Calculations on Hg3Zn2Se2Te3 (space group #44) with LDA yield a cell volume per atom of 28.7 A^3/atom.